[B3LYP-D4/C-PCM] the third transition state in the aqueous cleavage of the Si-N bond of Si(OH)3-N(SiH3)2 (a cluster model of silicon nitride) by water (helped by ethylenediamine), 3 further explicit waters, etchant at 1 mol/L, associative path; at this point: Si-N breaks and H transfer: Si-N distance (bond to the leaving group) = 2.364 Å, magnitude of the imaginary frequency = 187 cm-1
[B3LYP-D4/C-PCM] intermediate in the aqueous cleavage of the Si-N bond of Si(NHSiH3)3-NH2 (a cluster model of silicon nitride) by HF2⁻ with NH4⁺, 3 further explicit waters, etchant at 1 mol/L, its parts already together, associative path; at this point: adduct: Si-N distance (bond to the leaving group) = 1.968 Å, Si-F distance (new bond) = 1.752 Å, angle between the new bond and the bond to the leaving group = 179 degrees
[B3LYP-D4/C-PCM] first transition state in the aqueous cleavage of the Si-N bond of Si(NH2)2(OH)-NHSiH3 (a cluster model of silicon nitride) by HF with HCl, 3 further explicit waters, etchant at 1 mol/L, its parts already together, associative path; at this point: Si-F forms: Si-N distance (bond to the leaving group) = 1.676 Å, magnitude of the imaginary frequency = 105 cm-1, Si-F distance (forming bond) = 2.752 Å, angle between the forming bond and the bond to the leaving group = 80 degrees
[B3LYP-D4/C-PCM] fourth intermediate in the aqueous cleavage of the Si-N bond of Si(NH2)2F-NH2 (a cluster model of silicon nitride) by F⁻, 3 further explicit waters, etchant at 1 mol/L, associative path; at this point: adduct: Si-N distance (bond to the leaving group) = 2.029 Å, Si-O distance (new bond) = 1.764 Å, angle between the new bond and the bond to the leaving group = 173 degrees